At the vdW-DF-cx level, Bi2OSe2 in P4/nmm (at 2 GPa) shows an average electron effective mass of 0.18 mₑ. According to r2SCAN, C11b Cr$_{2}$Al in #139 (-1% axial strain in the [100] direction) has a density of states within about 0.2 eV of the Fermi energy of 0.778 states/eV per atom, a Fermi-surface average of v$_{F}$ of 3.033 10⁵ m/s, an E$_{strain}$ of 1.244 meV atom⁻¹ and a uniaxial stress (+ tensile, − compressive) of -3.266 GPa. According to mBJ, monoclinic Zn$_{5}$SeTe$_{4}$ in #8 (+3% axial strain in the [001] direction) has an average electron effective mass of 0.17 mₑ. According to PBEsol, cubic LiNbPtZn in #216 has a computed smallest direct gap of 0.797 eV. At the GW (G0W0@r²SCAN) level, CaAl2As2 in P63/mmc (on the lattice of CaTl2As2) shows a computed E$_{g}$ of 0.5 eV. According to PBEsol, monoclinic Cu$_{2}$CdSiS$_{2}$Te$_{2}$ in #5 has an average electron effective mass of 0.11 mₑ. According to PBEsol, Cr5Ge3C in P63/mcm (-2.4% uniaxial strain along [0001]) has a V/N of 11 Å³/atom. At the HSE06 level, tetragonal Fe$_{2}$Co$_{5}$Ni in #139 (-1% axial strain in the [001] direction) (remark: doubtful: the cells may be in different spin or electronic states, so their differences needn't come from the stated change) shows a density of states within about 0.2 eV of the Fermi energy of 0.431 states/eV per atom, a spin polarization P close to the Fermi level of -49.04 % and a largest local magnetic moment (spin contribution) of 3.202 μB.